Computed values

| crystal | space group | method | result |
|---|---|---|---|
| Nb5MoCu4 | P4/mmm | SevenNet-l3i5 (machine-learned potential) | C$_{44}$ 48.01 GPa; Poisson's ratio (Voigt–Reuss–Hill average) 0.417 |
| mercury zinc telluride HgZnTe$_{2}$ | No. 186 | PBEsol | C$_{44}$ 15.27 GPa; Poisson's ratio (Voigt–Reuss–Hill average) 0.332; polycrystalline longitudinal elastic wave velocity v$_{l}$ 3.109 km/s; polycrystalline transverse sound velocity 1.561 km/s; θ$_{D}$^el 165.6 K |
| Cs2TaCl4I2 | I4/mmm | PET-MAD-S 1.6 (machine-learned potential) | C$_{44}$ 8.82 GPa; Poisson's ratio (Voigt–Reuss–Hill average) 0.249; polycrystalline longitudinal elastic wave velocity v$_{l}$ 2.154 km/s; polycrystalline transverse sound velocity 1.246 km/s; θ$_{D}$^el 125.3 K |
| TiW$_{2}$CuCo$_{8}$ intermetallic | No. 156 | MACE-MPA-0 (machine-learned potential) | C$_{44}$ 59.27 GPa; Poisson's ratio (Voigt–Reuss–Hill average) 0.331; polycrystalline longitudinal elastic wave velocity v$_{l}$ 5.287 km/s; polycrystalline transverse sound velocity 2.659 km/s; θ$_{D}$^el 387.9 K |